{"formula": "alpha-quartz SiO₂", "case": "Be incorporated on the Si sublattice", "xc": "r2SCAN with HSE06 band edges + a polaron self-interaction correction", "remark": "an unsure finite-size correction; the host's gap may be too narrow; the carriers probably lie mostly on the host's atoms", "transition level above valence band (-1/-2) [eV]": 4.49, "transition level below conduction band (-1/-2) [eV]": 3.30}
{"formula": "amorphous Ta2O5 with 4.7 OH per nm²", "case": "tricarbonyl(trimethylenemethane)ruthenium adsorbed on a full inhibitor layer of acetic acid (bound by AcOH + OH* → C2H3O2* + H2O; 3.9 per nm²), less one molecule per cell,, 1.27 nm² cell", "xc": "ωB97M-V//r2SCAN+rVV10", "remark": "not checked against measurements; one patch of a glass that a learned potential made; the slab has a lower form", "molecular adsorption energy (negative if bound) [eV]": -1.21}
{"formula": "a 5-layer stack of BN in Ab Bc Ca Ac Ba stacking", "case": "sites lettered from the bottom, anions in capitals", "xc": "rev-vdW-DF2", "remark": "not checked against measurements", "calculated band gap [eV]": 3.95}
{"formula": "an isolated pair of neutral H and Ag atoms", "case": "lowest electronic state found, the interaction energy over the bare nuclei's repulsion", "xc": "scalar-relativistic r2SCAN", "remark": "not checked against measurements", "screening function (0.05 Å apart)": 0.653, "screening function (0.07 Å apart)": 0.571, "screening function (0.1 Å apart)": 0.475, "screening function (0.125 Å apart)": 0.410, "screening function (0.15 Å apart)": 0.357, "screening function (0.2 Å apart)": 0.280}
{"formula": "Ni2Si", "sg": "Pnma", "case": "interstitial Si", "xc": "r2SCAN", "remark": "this method missed its lab check on diffusion in compounds; its lowest form is Si on Ni's site plus Ni interstitial", "migration barrier (along a) [eV]": 0.95, "activation energy of diffusion, formation plus migration (along a, stoichiometric crystal at 300 °C) [eV]": 5.22, "migration barrier counted from the lowest metastable state on its path (along a) [eV]": 0.40, "migration barrier (along b) [eV]": 0.85, "activation energy of diffusion, formation plus migration (along b, stoichiometric crystal at 300 °C) [eV]": 5.12, "saddle-point energy relative to the unreconstructed defect (along b) [eV]": 0.30}
{"formula": "hexagonal La₂O₃", "sg": "P3̄m1", "case": "H interstitial, net spin 0 μB at charge +1 and 1 μB at charge 0", "xc": "r2SCAN", "remark": "one charge is never the lowest (negative U)", "mass-weighted displacement ΔQ between the charge states (+1/0) [amu^½ Å]": 2.52, "largest displacement of an atom between the charge states (+1/0) [Å]": 0.11}
{"formula": "the reaction Mo(Cp)* + H* → Mo* + CpH* on Si-terminated tetragonal MoSi2(112)", "xc": "RPBE//rev-vdW-DF2", "remark": "the saddle is only one stage's, and another may be higher; a much lower path may exist; DFT didn't follow the whole path", "activation barrier from the separately adsorbed reactants [eV]": 3.04}
{"formula": "an O vacancy in amorphous InGaZnO4 of low density (5.24 g/cm³)", "case": "168-atom sample no. 1, Fermi level at the conduction band minimum, against ½O2", "xc": "HSE06 (relaxed in HSE06)", "remark": "a learned potential made the glass; not checked against measurements", "formation energy at the most stable site (charge +2) [eV]": 2.82, "formation energy at the most stable site (charge 0) [eV]": 2.39}
{"formula": "amorphous Si₃N₄ with NH₂ and NH surface densities of 4.3 and 4.3 nm⁻², respectively", "case": "C atom (in CH3O3S; bonded to 3 H and S) of reacted MeSO3H (split into CH3O3S (on Si) and H (on N)), coverage 0.86 per nm²", "xc": "r2SCAN ΔSCF on r2SCAN+rVV10 geometries", "remark": "not checked against measurements; one small patch, and a learned potential made the glass; the surface is metastable, as it has a lower form; other products may be lower", "core-level C 1s binding-energy shift (relative to C bonded to 3 H and S in gaseous MeSO3H) [eV]": -1.42, "initial-state part of the C 1s shift (relative to C bonded to 3 H and S in gaseous MeSO3H) [eV]": -0.46, "final-state (screening) part of the C 1s shift (relative to C bonded to 3 H and S in gaseous MeSO3H) [eV]": -0.96}
{"formula": "TiH(NH₂)Cl* dissociation to TiH(NH₂)* + Cl* on the TiN(100) surface exposing both N and Ti", "xc": "r2SCAN+rVV10//rev-vdW-DF2", "remark": "this method puts whole depositions too far uphill", "reaction energy (each species adsorbed separately) [eV]": 1.03}
{"formula": "HCHO adsorbed on the (110) facet of Mo₅Si₃ with Si as the terminating layer", "xc": "rev-vdW-DF2", "remark": "this method missed its lab check on binding energies", "harmonic free energy of adsorption at 10 Pa (200 °C) [eV]": -0.54, "harmonic free energy of adsorption at 10 Pa (300 °C) [eV]": -0.27, "harmonic free energy of adsorption at 10 Pa (400 °C) [eV]": 0.01}
{"formula": "the reaction CHICO* + O* → CICO* + OH* on Ru(0001)", "xc": "r2SCAN+rVV10//rev-vdW-DF2", "remark": "the same calculation in rev-vdW-DF2 missed its lab check; further bonds break past the saddle; the top lies below the separated reactants or products", "activation barrier from the separately adsorbed reactants [eV]": 2.00}
{"formula": "Si_Al substitutional defect at the NiAl(110)/Ru(0001) coincidence-lattice interface", "case": "substituting on the most open Al site, one solute atom per 0.93 nm², matched at 8:15 surface cells, rotated by 30°, Ru strained by -0.2% and -2.2%", "xc": "r2SCAN", "remark": "not checked against measurements; an idealized interface, with no sites tried inside the Ru", "segregation energy from a substitutional site in bulk NiAl (negative if bound) [eV]": -0.23}
{"formula": "bixbyite In2O3", "sg": "Ia-3", "case": "Br migration by the interstitial mechanism, path: the lowest for long-range travel, charge +1", "xc": "PBEsol", "remark": "a rival form or path lies close; not checked against measurements", "lowest principal value of the saddle's elastic dipole less the ground state's orientation average (positive if it expands the crystal) [eV]": -4.8, "middle principal value of the saddle's elastic dipole less the ground state's orientation average (positive if it expands the crystal) [eV]": -1.1, "highest principal value of the saddle's elastic dipole less the ground state's orientation average (positive if it expands the crystal) [eV]": 7.3}
{"formula": "Ge substituting for Ga, with H added, near the a-Al₂O₃/a-InGaZnO₄ interface", "case": "2.2 Å into the amorphous InGaZnO4 from interface 1", "xc": "r2SCAN", "remark": "one site in one model; not checked against measurements", "passivation reaction energy (negative if exothermic) exchanging atoms with H2 molecules (Fermi level at mid-gap of amorphous InGaZnO4) [eV]": -1.63}
{"formula": "orthorhombic Cu₃Al", "sg": "Pmmn", "case": "stoichiometric crystal, with the a axis shorter than b", "xc": "r2SCAN + transition-state theory with r2SCAN vibrations", "remark": "this method missed its lab check on diffusion in compounds; leaves out a mechanism that could be faster; a lower path may exist", "Arrhenius activation energy at 300 °C of the net-transport (not tracer) diffusivity of whole formula units (along b) [eV]": 2.15, "log10 of the net-transport (not tracer) diffusivity of whole formula units in cm²/s at 100 °C (along b)": -30.0, "log10 of the net-transport (not tracer) diffusivity of whole formula units in cm²/s at 300 °C (along b)": -19.8, "log10 of the net-transport (not tracer) diffusivity of whole formula units in cm²/s at 400 °C (along b)": -17.0, "prefactor of the net-transport (not tracer) diffusivity of whole formula units (along b) [cm²/s]": 0.1, "activation volume of the net-transport (not tracer) diffusivity of whole formula units (along b) [atomic volumes]": 0.89}